Q: What does Stillinger-Weber (force field) give for ZnHg3S2Se2 (#5)?
A: The B_0 is 64 GPa.

Task: estimate the PET-OMat-S (machine-learned potential) result for Hf2IrPd (#63).
Answer: B_0 169 GPa

Task: estimate the PBEsol result for TaRu3Ge2 (#123).
Answer: B_0 253 GPa

Q: What does HSE06 give for MgZn3Ga2P2N8 (#1)?
A: The B_0 is 191 GPa.

Task: estimate the MACE-MPA-0 (machine-learned potential) result for WPt12 (#204).
Answer: B_0 207 GPa

Task: estimate the r2SCAN result for Sr2ScTiO6 (#225).
Answer: B_0 159 GPa

Task: estimate the PBEsol result for BaMgCdPAs (#36).
Answer: B_0 53 GPa

Task: estimate the EAM (force field) result for Mg2Au9 (C2/m).
Answer: B_0 132 GPa